compound	space group	functional	volume per atom [Å³/atom]
CdS3Sn	R-3	PBE+D3(BJ)	21.9